compound  space group  system  functional  remark  result
4H-SnS2  P63mc  Y substituting for Sn, 1 in 8  MACE-MPA-0 (machine-learned potential)  doubtful: it includes the strain energy of another functional's geometry  ΔE_sub -2.7 eV
Li2ZnGeO4  Pmn21, No. 31  neutral Ge monovacancy (V_Ge), 32 atoms per supercell, pure elements as reference  r2SCAN meta-GGA  -  defect formation energy 11.4 eV